{"formula": "amorphous InGaZnO4 of low density (4.75 g/cm³)", "case": "In atom (with a share of the trapped electrons; neighbours O at 2.15, 2.25, 2.50 and 2.52 Å; nearest metal Zn at 2.70 Å; 2.47 Å from the defect) at an O vacancy holding one H (charge -1; as H on metal; the missing O was bonded to 1 In, 1 Ga and 1 Zn; nearest metals Zn at 1.6 Å, Ga at 2.0 Å, In at 2.5 Å, Ga at 3.2 Å and Zn at 3.7 Å)", "xc": "DFT-r2SCAN", "remark": "not checked against measurements; a learned potential made the glass; metals trap two of the electrons, and in HSE06 such forms are almost never as stable as charge +1; without the cell's charged background, about 0.2 eV higher per unit of positive charge; with the core hole its sign may differ", "initial-state indium 1s core-electron binding energy minus its mean value in the film without defects [eV]": 0.11, "change in the atom's initial-state In 1s binding energy on introducing the defect [eV]": -0.42}